DFT results

the gas-phase reaction GeH3(OEt) → GeH3 + OEt | a collision-limit estimate on ωB97M-V//PBE0-D3(BJ) (remark: not checked against measurements) | log10 of an upper bound on the high-pressure rate constant in s⁻¹ (200 °C): -20.1 | log10 of an upper bound on the high-pressure rate constant in s⁻¹ (300 °C): -13.3 | log10 of an upper bound on the high-pressure rate constant in s⁻¹ (400 °C): -8.5
aqueous cleavage of the Si-Cl bond of Si(OSiH3)2(OH)-Cl (a cluster model of SiO2 with leftover Cl) by acid hydrolysis with H3O⁺, 3 additional explicit H₂O, etchant at 1 mol L⁻¹, associative reaction path | r2SCAN-D4/SMD//B3LYP-D4 (remark: this method missed its lab check; probably too high, as the hydronium must stay beside the bond) | Gibbs energy barrier at 25 °C (largest rise from the reactants or any minimum reached first): 65.8 kJ/mol | log10 of the Eyring rate per bond in s⁻¹ (25 °C, 1 mol/L of etchant): 1.3
the gas-phase reaction LaCl3(thf) → LaCl3 + THF, thf: tetrahydrofuran | a collision-limit estimate on CCSD(T)//PBE0-D3(BJ) (remark: not checked against measurements) | log10 of an upper bound on the high-pressure rate constant in s⁻¹ (200 °C): 3.6 | log10 of an upper bound on the high-pressure rate constant in s⁻¹ (300 °C): 6.2 | log10 of an upper bound on the high-pressure rate constant in s⁻¹ (400 °C): 8.0
gas-phase release of a singly charged fluorine cation from AgF2⁺ to form AgF | ωB97M-V//ωB97X-D3(BJ) (remark: not checked against measurements; a ground state's spin is unsure) | dissociation energy at 0 K: 7.11 eV